When monoclinic NaPS3 (#6) is calculated with the Bethe-Salpeter equation (on r2SCAN's bands), the height of the first bright exciton above the lowest singlet is 242 meV and the separation of the lowest singlet from the first that isn't dark is 0.000 meV.